{"formula": "ferroelectric LiNbO3", "sg": "R3c", "case": "vanadium replacing Nb", "xc": "DD-RSH-CAM", "r_min(V–O), charge state q = -3 [Å]": 1.96, "off-centre displacement of the V atom at charge -3 [Å]": 0.08}